We ran r²SCAN+rVV10 on the 119Sn Mössbauer spectrum of La₈SSn₃Te₄ [R3̄m] and found that its isomer shift against CaSnO3 or SnO2 (Sn) is 1.98 mm/s, its quadrupole splitting (Sn) is -0.11 mm/s, its field gradient Vzz (Sn) is 1.32 ×10²¹ V/m² and its field gradient's asymmetry (Sn) is 0.18.
We ran r2SCAN on the 119Sn Mössbauer spectrum of intermetallic ZrPdSn [F4̄3m] and found that its isomer shift against CaSnO3 or SnO2 (Sn) is 1.55 mm/s and its quadrupole splitting (Sn) is 0.00 mm/s.
When the 119Sn Mössbauer spectrum of TlNpSnSe₃ (thallium neptunium tin selenide) [P2₁/m] is calculated with r²SCAN+rVV10, the isomer shift against CaSnO3 or SnO2 (Sn) is 2.87 mm/s, the quadrupole splitting (Sn) is 0.85 mm/s, the field gradient Vzz (Sn) is -9.61 ×10²¹ V/m² and the field gradient's asymmetry (Sn) is 0.65.
When the 119Sn Mössbauer spectrum of Y₁₀Sn₃As₃ (yttrium tin arsenide) [P6̄2m] is calculated with r2SCAN, the isomer shift against CaSnO3 or SnO2 (Sn) is 1.78 mm/s, the quadrupole splitting (Sn) is -0.78 mm/s, the field gradient Vzz (Sn) is 9.41 ×10²¹ V/m² and the field gradient's asymmetry (Sn) is 0.10.
When the 119Sn Mössbauer spectrum of In₄SnSe₄ (indium tin selenide) [Pa3̄] is calculated with r²SCAN+rVV10, the isomer shift against CaSnO3 or SnO2 (Sn) is 1.91 mm/s, the quadrupole splitting (Sn) is 0.00 mm/s, the field gradient Vzz (Sn) is -0.021 ×10²¹ V/m² and the field gradient's asymmetry (Sn) is 0.00.
We ran r2SCAN on the 119Sn Mössbauer spectrum of Pd₄SnSb₃ (palladium tin antimonide) [Imm2] and found that its isomer shift against CaSnO3 or SnO2 (Sn) is 2.04 mm/s, its quadrupole splitting (Sn) is -0.56 mm/s, its field gradient Vzz (Sn) is 6.79 ×10²¹ V/m² and its field gradient's asymmetry (Sn) is 0.04.
We ran r2SCAN on the 119Sn Mössbauer spectrum of barium hexafluorostannate (BaSnF₆) [R3̄] and found that its isomer shift against CaSnO3 or SnO2 (Sn) is -0.27 mm/s, its quadrupole splitting (Sn) is 0.41 mm/s, its field gradient Vzz (Sn) is -4.90 ×10²¹ V/m² and its field gradient's asymmetry (Sn) is 0.00.
We ran r2SCAN on the 119Sn Mössbauer spectrum of F₂Se₃SnSr₂ [Pnma] and found that its isomer shift against CaSnO3 or SnO2 (Sn) is 1.58 mm/s, its quadrupole splitting (Sn) is 1.13 mm/s, its field gradient Vzz (Sn) is -13.3 ×10²¹ V/m² and its field gradient's asymmetry (Sn) is 0.42.